Calculated properties

| Crystal | Symmetry | Theory | Remark | Enthalpy of mixing ΔH_mix from the R-3 end members SrBiO3 and CaBiO3 [meV/atom] |
|---|---|---|---|---|
| SrCaBi2O6 | #146 | MACE-MPA-0 (machine-learned potential) | doubtful: the cell and its end members may not have kept one structure | -9.196 |